formula, space group, system, method, theoretical band gap [eV]
Hf2MoPd, Fm-3m, "(1 1 0) slab, 6.9 Å film", r2SCAN, 0.00
Ba2SrNBi, P4/mmm, -, GAM, 0.00